With PBE, we obtain for Ti3SiO8 (space group C2/m, monoclinic) a mean distance between the titanium site and the 6 closest atoms of 1.971 Å.

Calculations on CdCu3O4 (space group Pm) with PET-OMat-S (machine-learned potential) yield a shear modulus (VRH average) of 18.72 GPa, an isotropic Young's modulus in the Voigt–Reuss–Hill (VRH) scheme of 52.73 GPa, a Poisson's ratio (Voigt–Reuss–Hill average) of 0.408, a longitudinal sound velocity v_l (polycrystalline) of 4.457 km/s, an isotropic aggregate V_S of 1.754 km/s and an elastic-constant Debye temperature T_D of 254.8 K.